DFT results

Task: estimate the r2SCAN+rVV10 result for trigonal KNaHfCl6 (P-31c).
Answer: principal EFG component V_zz at the Cl site 6.59 ×10²¹ V/m², EFG asymmetry parameter η at the Cl site 0.21, Cl NQCC (absolute value) 13.0 MHz and highest zero-field quadrupole resonance frequency of the Cl nuclei 6.55 MHz

Q: What does r²SCAN give for monoclinic Ta4W2Al3C3 (C2/c)?
A: The average volume per atom is 13.9 Å^3/atom.